Computed values

Zn at the Σ5 (001) twist grain boundary in fcc Cu, one solute atom per 0.64 nm² by r2SCAN (remark: only its sign was checked against measurements) -> Rice-Wang change in the work of separation per solute atom (negative if embrittling) (solute at its most stable site on either fracture surface) -0.16 eV, change in the work of separation per area (solute at its most stable site on either fracture surface) -0.04 J/m²
C at the Σ5 (001) twist GB in bcc Mo, one solute atom per 0.99 nm² by RPBE (remark: only its sign in r2SCAN was checked against measurements) -> Rice-Wang change in the work of separation per solute atom (negative if embrittling) (solute left where the cleavage finds it) 0.08 eV
Si in hcp Ru at the symmetric tilt grain boundary with boundary plane (112̄2) and rotation axis [11̄00], one solute atom per 0.95 nm² by r2SCAN (remark: only its sign was checked against measurements; the host has moments that may be an artifact) -> Rice-Wang change in the work of separation per solute atom (negative if embrittling) (solute at its most stable site on either fracture surface) -1.33 eV, change in the work of separation per area (solute at its most stable site on either fracture surface) -0.23 J/m²